crystal & symmetry & case & functional & CH$_4$ adsorption energy ΔE$_{ads}$ in the molecular state from r2SCAN [eV] \\
\hline
Ca6SnO8 & Fm-3m & (211) surface & r²SCAN & -0.31 \\
(101) ZnGa$_5$HfN$_7$ surface & C222, No. 21 & - & r²SCAN & -0.50 \\
(112) ThNiRhGa$_2$ surface & P4/nmm, No. 129 & - & r²SCAN & -0.28 \\
(210) TaNbSi surface & Pnma, No. 62 & - & r²SCAN & -0.17 \\
FeSi-type RuSi & P213 & (100) surface & r²SCAN & -0.27 \\
(131) SmCoGe$_2$ surface & Cmcm, No. 63 & - & r²SCAN & -0.22 \\
(1110) TiNi$_6$Pt$_4$ZnAl$_8$ surface & I4/mmm, No. 139 & - & r²SCAN & -0.25 \\
(001) BaHfN$_2$ surface & P4/nmm, No. 129 & - & r²SCAN & -0.13 \\